[r2SCAN] L12 ScAl₃(111) surface (space group Pm3̄m, cubic): work function Φ = 4.4 eV
[r2SCAN] Sc₅N₄(101̄7) surface (space group R3̄m, rhombohedral): work function Φ = 2.8 eV